First-principles data

* antifluorite lithium telluride [Fm-3m], -1.5% biaxial strain in (001), no Poisson relaxation: PBEsol+D3(BJ) (remark: without LO-TO splitting) highest phonon wavenumber at q = 0 (without LO–TO splitting) 351 cm⁻¹
* Mg3ZnTe4 [P-43m]: BLYP computed band-gap energy 1.65 eV
* Pt5Se6Te4 [P3m1], uniaxially strained by +2.25% along [11-20], zero transverse strain: HSE06+D3(BJ) density of states within about 0.4 eV of the Fermi energy 0.239 states/eV per atom, elastic strain energy 6.525 meV/atom, uniaxial normal stress (compression negative) 4.503 GPa
* RuSrTeO6 [P312], at 10 gigapascals: HSE06 lattice parameter along the a axis 5.153 Å, unit-cell edge length c 5.047 Å, density 5.898 g/cm³, average distance from each atom to its closest neighbor 1.974 Å, shortest bond length from Sr to its first coordination sphere 2.439 Å, maximum first-shell bond length around strontium 2.439 Å